InGaZnO4 (amorphous, low density, 5.24 g/cm³), O atom (neighbours Zn at 1.81 Å (which has 3 O), Ga at 1.84 Å (4 O), In at 2.07 Å (4 O); 2.31 Å from the defect) at an O vacancy (charge +2; the missing O was bonded to 2 In and 2 Zn; nearest metals In at 2.4 Å, Zn at 2.4 Å, Zn at 2.5 Å, In at 2.7 Å and Ga at 3.4 Å)
functional: LAK ΔSCF on r²SCAN geometries
remark: not checked against measurements; a learned potential made the glass; without the cell's charged background, about 0.2 eV higher per unit of positive charge
core-level O 1s binding-energy shift (relative to its element's mean in the defect-free film): 0.94 eV

bare (111)-oriented copper surface, O atom (bonded to C, and to Cu of the surface) of intact adsorbed acetic acid, coverage 1.14 per nm²
functional: PBEsol ΔSCF on r²SCAN+rVV10 geometries
remark: not checked against measurements
core-level O 1s binding-energy shift (relative to O bonded to C in gaseous AcOH, after adding the adsorbate-free surface's work function): -1.17 eV

SiO2 on Si(001) (model 2), O atom (bonded to 2 Si at 1.59 to 1.62 Å with an angle of 144°; 1.7 Å from the defect's centre; 0.2 Å into the amorphous SiO2 from the interface) at a regular Si-Si bond with added Cl (charge -1; 1.1 Å into the Si from the interface) in a stack
functional: r²SCAN ΔSCF on HSE06 geometries
remark: atoms' shifts narrowly missed their lab check; one small model of the interface; the passivant doesn't stay bonded at the defect
core-level O 1s binding-energy shift (relative to the same atom without the defect): -0.42 eV

amorphous multicomponent oxide with In, Ga and Zn cations in a mole ratio of 1:3:6, O atom (neighbours Zn at 1.85 Å (which has 3 O), Zn at 1.90 Å (4 O), Zn at 1.94 Å (4 O); 2.81 Å from the defect) at an O vacancy (charge 0; the missing O was bonded to 1 In, 1 Ga and 1 Zn; nearest metals Ga at 1.7 Å, In at 1.8 Å, Zn at 2.5 Å, Zn at 3.3 Å and Zn at 3.5 Å)
functional: HSE06 ΔSCF on r²SCAN geometries
remark: not checked against measurements; a learned potential made the glass
core-level O 1s binding-energy shift (relative to its element's mean in the defect-free film): -0.33 eV